[r2SCAN] Sr4Ru2O9 in P321: largest atomic moment = 1.42 μB, magnetisation = 0.00 T
[r2SCAN+rVV10] Pb₂₇Sn₈ReTe₃₆ in Amm2, no. 38 (remark: the magnetic order is undecided): largest atomic moment = 2.85 μB, magnetisation = 0.02 T, size of the spin polarisation at Fermi level = 56 %, lead of parallel spins over the best other order = 3 meV per magnetic atom
[r2SCAN] Ba₂VSe₄ in P2₁/m, no. 11 (remark: the magnetic order is undecided): largest atomic moment = 0.97 μB, magnetisation = 0.05 T
[r2SCAN] chromium tantalate in I4₁md, no. 109: largest atomic moment = 2.40 μB, magnetisation = 0.00 T, lead of parallel spins over the best other order = -3 meV per magnetic atom
[r2SCAN] Nb₂PdBe₃ in P6₃/mmc, no. 194 (remark: the magnetic order is undecided): largest atomic moment = 0.19 μB, magnetisation = 0.00 T, size of the spin polarisation at Fermi level = 0.00 %, lead of parallel spins over the best other order = -3 meV per magnetic atom
[r2SCAN+U] Sr₃Ca₄PbCo₄(PO₄)₈ in P1, no. 1: largest atomic moment = 2.58 μB, magnetisation = 0.00 T, lead of parallel spins over the best other order = -2 meV per magnetic atom
[r2SCAN+rVV10] GdCuZn₂ in Cmcm, no. 63: largest atomic moment = 7.12 μB, magnetisation = 1.28 T, size of the spin polarisation at Fermi level = 17 %, lead of parallel spins over the best other order = 23 meV per magnetic atom
[r2SCAN] Dy₂GaSi in P2₁/m, no. 11 (remark: 4f moments left out; the magnetic order is undecided): largest atomic moment = 0.08 μB, magnetisation = 0.06 T, size of the spin polarisation at Fermi level = 10 %, lead of parallel spins over the best other order = 2 meV per magnetic atom
[r2SCAN+rVV10] Gd₃TlO in Pm3̄m, no. 221: largest atomic moment = 7.04 μB, magnetisation = 0.00 T, size of the spin polarisation at Fermi level = 0.00 %, lead of parallel spins over the best other order = -28 meV per magnetic atom
[r2SCAN] perovskite CaMoO₃: largest atomic moment = 0.86 μB, magnetisation = 0.00 T, size of the spin polarisation at Fermi level = 0.00 %, lead of parallel spins over the best other order = -90.3 meV per magnetic atom
[r2SCAN+U+rVV10] CaMnCl4 in P2/c (remark: the magnetic order is undecided): largest atomic moment = 4.49 μB, magnetisation = 0.00 T, lead of parallel spins over the best other order = 0.0 meV per magnetic atom
[HSE06] Gd2ZrO5 in C2/c: largest atomic moment = 6.84 μB, magnetisation = 0.00 T, lead of parallel spins over the best other order = -1 meV per magnetic atom
[r2SCAN] Fe2Zn5 in C2/m: largest atomic moment = 2.69 μB, magnetisation = 0.63 T, size of the spin polarisation at Fermi level = 8 %
[r2SCAN] Lu₃SiC in Cmcm, no. 63 (remark: the magnetic order is undecided): largest atomic moment = 0.07 μB, magnetisation = 0.00 T, size of the spin polarisation at Fermi level = 0.00 %
[r2SCAN] Pt₂MnAl in I4/mmm, no. 139: largest atomic moment = 3.97 μB, magnetisation = 0.88 T, size of the spin polarisation at Fermi level = 15 %, lead of parallel spins over the best other order = 53 meV per magnetic atom
[r2SCAN] népouite (nickel silicate hydroxide) in P31m, no. 157 (remark: the magnetic order is undecided): largest atomic moment = 1.67 μB, magnetisation = 0.40 T, lead of parallel spins over the best other order = 0.0 meV per magnetic atom
[r2SCAN] Fe4Ni15As in C2/m: largest atomic moment = 3.21 μB, magnetisation = 1.21 T, size of the spin polarisation at Fermi level = 55 %, lead of parallel spins over the best other order = 30 meV per magnetic atom
[r2SCAN] VMnFe₄Si₂ in R3̄m, no. 166: largest atomic moment = 3.01 μB, magnetisation = 0.54 T, size of the spin polarisation at Fermi level = 100 %, lead of parallel spins over the best other order = 8 meV per magnetic atom
[r2SCAN] Bi₇FeGa₁₆S₃₂ in I4, no. 79 (remark: the magnetic order is undecided): largest atomic moment = 3.69 μB, magnetisation = 0.04 T, lead of parallel spins over the best other order = 0.0 meV per magnetic atom
[r2SCAN] Co3CdN in Pm-3m: largest atomic moment = 1.25 μB, magnetisation = 0.78 T, size of the spin polarisation at Fermi level = 49 %, lead of parallel spins over the best other order = 46 meV per magnetic atom
[r2SCAN] Y₂GaSi in P2₁/m, no. 11 (remark: the magnetic order is undecided): largest atomic moment = 0.10 μB, magnetisation = 0.00 T, size of the spin polarisation at Fermi level = 0.00 %, lead of parallel spins over the best other order = -4 meV per magnetic atom
[r2SCAN] LuMoO₄ in P2/c, no. 13: largest atomic moment = 0.45 μB, magnetisation = 0.00 T, lead of parallel spins over the best other order = -10 meV per magnetic atom
[r2SCAN+U] Cu₃Co₃Te₂O₁₂ in I2₁3, no. 199: largest atomic moment = 2.59 μB, magnetisation = 0.16 T, lead of parallel spins over the best other order = -9 meV per magnetic atom
[OFR2] Co₄GaGe₃ in R3, no. 146 (remark: the magnetic order is undecided): largest atomic moment = 0.36 μB, magnetisation = 0.15 T, size of the spin polarisation at Fermi level = 76 %, lead of parallel spins over the best other order = 2 meV per magnetic atom
[r2SCAN] Fe₃Pd in Fm3̄m, no. 225: largest atomic moment = 3.17 μB, magnetisation = 2.09 T, size of the spin polarisation at Fermi level = 57 %, lead of parallel spins over the best other order = 171 meV per magnetic atom
[r2SCAN] Ti₂TaO₆ in P4₂/mnm, no. 136 (remark: the magnetic order is undecided): largest atomic moment = 0.34 μB, magnetisation = 0.12 T, size of the spin polarisation at Fermi level = 100 %, lead of parallel spins over the best other order = 2 meV per magnetic atom
[r2SCAN+rVV10] Hg₈Cd₃IrTe₈S₄ in Cm, no. 8: largest atomic moment = 0.35 μB, magnetisation = 0.00 T, size of the spin polarisation at Fermi level = 0.00 %, lead of parallel spins over the best other order = -7 meV per magnetic atom
[r2SCAN] ScCoAl in Amm2 (remark: the magnetic order is undecided): largest atomic moment = 1.68 μB, magnetisation = 0.00 T, size of the spin polarisation at Fermi level = 0.00 %, lead of parallel spins over the best other order = -1 meV per magnetic atom
[r2SCAN] Sr5Tl3 in I4/mcm: largest atomic moment = 0.20 μB, magnetisation = 0.00 T, size of the spin polarisation at Fermi level = 0.00 %, lead of parallel spins over the best other order = -16 meV per magnetic atom
[r2SCAN] Gd₃MgO in Pm3̄m, no. 221: largest atomic moment = 7.08 μB, magnetisation = 0.00 T, size of the spin polarisation at Fermi level = 0.00 %, lead of parallel spins over the best other order = -16 meV per magnetic atom
[r2SCAN] Sr₁₆Al₂₄SbO₄₈Se₃ in F4̄3m, no. 216 (remark: the magnetic order is undecided): largest atomic moment = 0.47 μB, magnetisation = 0.01 T, size of the spin polarisation at Fermi level = 100 %
[r2SCAN] Ti₄FeNi in F4̄3m, no. 216: largest atomic moment = 2.16 μB, magnetisation = 0.03 T, size of the spin polarisation at Fermi level = 23 %, lead of parallel spins over the best other order = 24 meV per magnetic atom